Formula; Space group; Method; Remark; Formation energy referenced to the F-43m phases of SiGe and SiC [meV per atom]
Si4GeC3; No. 215; vdW-DF-cx; doubtful: it includes the strain energy of another functional's geometry; 383.7